- Mo2ReSSe5 in Cm, -2.4% biaxial strain in the (001) plane, other dimensions held: DFT-LDA density of electronic states g(E) within roughly 0.2 eV on either side of the Fermi level 0.413 states/eV per atom